LDA run on NaAlSbH (P63mc) (remark: doubtful: it includes the strain energy of another functional's geometry) finished: formation energy = -0.3 eV atom⁻¹
HSE06 run on Al₄BSb₅ (Imm2) finished: calculated Eg^dir = 1.057 eV, directionally averaged hole effective mass (harmonic mean) = 0.179 m_e
PBEsol run on Sc3NiCu2 (Cmmm), +1.5% biaxial strain in the (001) plane finished: electronic density of states near the Fermi level (within about 0.2 eV) = 0.707 states/eV per atom, strain energy = 3.202 meV/atom, average in-plane normal stress (+ tensile, − compressive) = 2.071 GPa
r²SCAN run on Mg3Pd2PtGa3 (P-62m) finished: formation energy = -0.6 eV atom⁻¹
HISS run on MnFe₂Ni (R3̄m) finished: electronic density of states near the Fermi level (within about 0.2 eV) = 0.330 states/eV per atom, spin polarization near EF = -32.29 %, largest local spin magnetic moment μ_spin = 4.167 Bohr magnetons
r²SCAN run on Hg5SeTe4 (I-4m2) finished: formation energy = -0.2 eV atom⁻¹
M06-2X run on Sc₂YN₃ (P2₁/m) finished: calculated band gap = 3.5 eV
HSE12s run on ScSbSeTe₂ (C2/m) finished: calculated band gap = 1.3 eV
r²SCAN run on Lu₂Mn₃NiGe₄ (C222) (remark: doubtful) finished: V/N = 17 Å3/atom
PBEsol run on GaInS2 (R3m) (remark: doubtful: it relaxed to a cell whose proportions differ from the given one's by over 8%; without LO-TO splitting) finished: highest-frequency Γ mode without LO–TO splitting = 272 cm-1
r²SCAN run on beta-WB (Cmcm), +2.4% uniaxial strain along [010] (remark: without LO-TO splitting) finished: highest-frequency Γ mode without LO–TO splitting = 704 cm-1
HSE06 run on Pd₆In₃Tl₂Ga (Cmmm) finished: lowest zone-centre optic mode frequency (negative when imaginary) = 35.90 cm-1